Within DFT-r2SCAN, Al3O5H [C2/c] is found to have an incompressibility of 243 GPa.
Within r2SCAN+rVV10, Bi2GeSe5 [P21/c] is found to have a volume per atom of 29.8 Å3/atom.
Within DFT-r2SCAN, Mo3VNa2K2O12 [Fmmm] is found to have a maximum atomic magnetic moment μ_max of 0.32 Bohr magnetons, a J_s of 0.03 T and a modulus of the electron spin polarization P(E_F) of 11 %.
IrFeTiSi [F-43m] was studied in DFT-r2SCAN, where its theoretical bandgap equals 0.00 eV.
KP3I4 [P-1] was studied in DFT-r2SCAN, where its theoretical bandgap equals 1.91 eV.
Within DFT-r2SCAN, the (101) surface of SnZrS3 [Pnma] is found to have a surface formation energy of 0.13 J m-2.
MnSc2HfSe6 [P-1] was studied in r2SCAN+rVV10, where its formation energy from the elements equals -1.62 eV/atom.
Within HSE06 fit to orders, CsLaFe12O20 [F23] (transition: Néel) is found to have a θ_CW (HSE06, fit to magnetic configurations) of -1470 K.
Within DFT-r2SCAN, chromium gallium carbide [P6_3/mmc] is found to have a maximum atomic magnetic moment μ_max of 1.87 Bohr magnetons, a J_s of 0.01 T, a modulus of the electron spin polarization P(E_F) of 4 % and a magnetic energy difference ΔE = E_other − E_FM (lowest-energy other order) of -97 meV per magnetic atom.
TaNbMn4Sn2 [P4/mmm] was studied in DFT-r2SCAN, where its maximum atomic magnetic moment μ_max equals 3.43 Bohr magnetons, its J_s equals 0.96 T, its modulus of the electron spin polarization P(E_F) equals 32 % and its magnetic energy difference ΔE = E_other − E_FM (lowest-energy other order) equals 174 meV per magnetic atom.
ScFeZn2O5 [Pm] was studied in r2SCAN+U, where its formation energy from the elements equals -2.31 eV/atom.
BaSb2Te4 [P2_1/c] was studied in HSEsol, where its theoretical bandgap equals 0.79 eV.